Calculated properties

Ta-Rh-Au compound TaRhAu2 in P4/mmm by hybrid DFT (HSE06) (remark: doubtful: it includes the strain energy of another functional's geometry) -> enthalpy of formation 0.0 eV per atom
rubidium lithium tin oxide Rb2Li2SnO4 in C2/m by revTPSS (remark: doubtful: it includes the strain energy of another functional's geometry) -> enthalpy of formation -1.7 eV per atom
RaMgBiH in P3m1 by PBEsol+SOC (remark: doubtful: it includes the strain energy of another functional's geometry) -> enthalpy of formation -0.6 eV per atom
BSi2As in I-42d by MACE-MPA-0 (machine-learned potential) -> enthalpy of formation 0.1 eV per atom
silver titanium chloride Ag2TiCl6 in R-3 by DFT (PBEsol) -> enthalpy of formation -1.1 eV per atom
Sr2ScSbO6 in I4/m by RPA@r²SCAN -> enthalpy of formation -3.0 eV per atom
zirconium tungsten carbide ZrW2C in P63/mmc by PET-OMat-S (machine-learned potential) -> enthalpy of formation 0.0 eV per atom
K3Na3Sb2AsH3 in R3 by r²SCAN+D3(BJ)-ATM (remark: doubtful: it includes the strain energy of another functional's geometry) -> enthalpy of formation -0.4 eV per atom
tin hafnium sulfide SnHfS4 in R3m by r²SCAN+rVV10 -> enthalpy of formation -1.0 eV per atom
W2IrCu in I4/mmm by DFT (PBEsol) -> enthalpy of formation 0.1 eV per atom
HfTaAu in P4/nmm by hybrid DFT (HSE06) -> enthalpy of formation -0.3 eV per atom
calcium gallium phosphide CaGaP in P4/nmm by DFT (r2SCAN) -> enthalpy of formation -0.8 eV per atom
AlSiS3 in P-31m by DFT (PBEsol) -> enthalpy of formation -0.8 eV per atom
Nb-Ru compound Nb2Ru in P-3m1 by hybrid DFT (HSE06) -> enthalpy of formation -0.4 eV per atom
ordered CaAs0.5P3.5 in P1 by TM -> enthalpy of formation -0.5 eV per atom
Ni6BSi2 in P-62m by DFT (PBEsol) -> enthalpy of formation -0.5 eV per atom
V-Mn-Ru-Ir compound V2MnRu2Ir in I4/mmm by hybrid DFT (HSE06) (remark: not the ground state) -> enthalpy of formation -0.5 eV per atom
Sc-Au-Cd-Cu compound Sc2Au2CdCu in I4/mmm by DFT (r2SCAN) -> enthalpy of formation -0.6 eV per atom
HgCd3S2Te2 in P3m1 by SevenNet-l3i5 (machine-learned potential) -> enthalpy of formation -0.4 eV per atom
ordered Al0.5In0.5Se2 in C2/m by PBEsol+D3(BJ) (remark: doubtful: it includes the strain energy of another functional's geometry) -> enthalpy of formation -0.5 eV per atom
Sc4Se3STe2 in C2 by DFT (PBEsol) -> enthalpy of formation -1.6 eV per atom
TiMo3Si2C6 in P3m1 by r²SCAN-L -> enthalpy of formation 0.1 eV per atom
BaMgOPo in P63mc by r²SCAN+rVV10 -> enthalpy of formation -2.0 eV per atom
In2Al2PSb3 in R3m by DFT-LDA -> enthalpy of formation -0.1 eV per atom